Simulation summary

r2SCAN+rVV10 predicts that LaTeCl (P4/nmm) has an energy offset between the first and second valence bands of 0.00 eV.

r2SCAN+rVV10 predicts that Rb2CaCd2Te4 (C2/m) has an energy offset between the first and second valence bands of 0.08 eV.